Calculations on Zr2CN (space group #123) (at 8 GPa) with r2SCAN yield a density of states within about 0.2 eV of the Fermi energy of 0.227 states/eV per atom and an avg. Fermi velocity v_F of 8.751 10⁵ m/s.

With PBE, we obtain for HfTi2SiO8 (space group C2/m) a ΔH_f of -3.0 eV atom⁻¹.

Calculations on Sc2GaAlO6 (scandium gallium aluminum oxide) (space group #8) with MACE-MPA-0 (machine-learned potential) yield a lowest optical phonon frequency at Γ (imaginary shown as negative) of 105.2 cm^-1.

Calculations on K4CdP2 (space group R-3m) with PBE yield an average volume per atom of 37 Å3/atom.

With LDA, we obtain for Sc8AlGaN10 (scandium aluminum gallium nitride) (space group #166) (remark: doubtful: it includes the strain energy of another functional's geometry) a ΔH_f of -2.1 eV atom⁻¹.

Calculations on HfTiN2 (hafnium titanium nitride) (space group #59) (+1.5% biaxial strain in the (001) plane) with PBE yield an average volume per atom of 11 Å3/atom.

With PBE+D3(BJ), we obtain for CaSn2ZnO4 (calcium tin zinc oxide) (space group #107) a density ρ of 4.795 g/cm³, an average distance from each atom to its closest neighbor of 2.091 angstrom, an a of 5.558 angstrom, a c of 9.122 angstrom and an average distance from the Ca site to its 4 nearest neighbors of 2.276 angstrom.

With PBEsol, we obtain for Zn2PI (space group #156) a calculated direct band gap of 0.739 eV.

Calculations on CoNiAl (space group Cm) (+2% biaxial strain in the (001) plane) with PBE yield an average volume per atom of 12 Å3/atom.

Calculations on TaZrCN (space group #156) (-0.5% biaxial strain in the (0001) plane) with PBE yield a calculated bandgap energy of 0.0 eV.

Calculations on Pb2MnMoO6 (space group C2/m) with r2SCAN yield a largest local magnetic moment (spin contribution) of 4.470 μ_B.

Calculations on Cd3MgS2Se2 (space group #38) (-1.2% biaxial strain in the (010) plane) with revPBE+D3(BJ) yield an average electron effective mass of 0.14 mₑ.